Calculated properties

compound	method	ω_log [meV]	London magnetic penetration depth of the defect-free crystal from r2SCAN [nm]	clean-limit coherence length (r2SCAN) [nm]	r2SCAN product λ⟨ω²⟩ of EPC constant and mean square phonon frequency [meV²]
beta″-Al3Mg	DFT (r2SCAN)	25.1	24	3766	301